* α-GeTe [R3m, #160]: DFT-HSE06 calculated minimum direct band gap 0.96 eV
* Li2BeCl4 [Pnma, #62]: r2SCAN0 calculated minimum direct band gap 9.05 eV, mass density 2.10 g/cm³, E_hull (compound itself excluded from the hull) -11 meV/atom
* ordered Zr0.5Ti0.5NCl [Pmm2, #25]: DFT-HSE06 calculated minimum direct band gap 2.05 eV
* Mn5Br4Cl8 [P1, #1]: r2SCAN+rVV10 calculated minimum direct band gap 0.44 eV
* PbCl2-type CaCl2: DFT-HSE06 calculated minimum direct band gap 6.58 eV [experiment: CaCl2 (Pnnm): band gap = 10.5 eV (single crystal, XPS and quantum yield)]
* CoO [P42/mnm, #136]: r2SCAN+U calculated minimum direct band gap 1.29 eV
* AuBrF [Ibam, #72]: DFT-HSE06 calculated minimum direct band gap 2.29 eV
* Cs3RhO3 [P-1, #2]: DFT-r2SCAN calculated minimum direct band gap 0.59 eV
* Li2PtI6 [P-31m, #162]: r2SCAN+rVV10 calculated minimum direct band gap 1.39 eV
* TlAuSe [Cmcm, #63]: DFT-HSE06 calculated minimum direct band gap 1.02 eV
* Na4NbS2F3 [R3m]: HSE06+D3 calculated minimum direct band gap 2.25 eV, mass density 3.65 g/cm³, E_hull (compound itself excluded from the hull) 20 meV/atom
* AgPtF6 [P-1, #2]: DFT-HSE06 calculated minimum direct band gap 1.67 eV, mass density 6.01 g/cm³
* Cs2In3Br9 [P321]: DFT-HSE06 calculated minimum direct band gap 2.09 eV
* Tl2PdSe2 [Immm, #71]: DFT-HSE06 calculated minimum direct band gap 0.73 eV
* Cs2PbTa2O7 [Imm2]: DFT-HSE06 calculated minimum direct band gap 4.78 eV
* HfTi2N3Cl3 [P2/c, #13]: DFT-HSE06 calculated minimum direct band gap 2.00 eV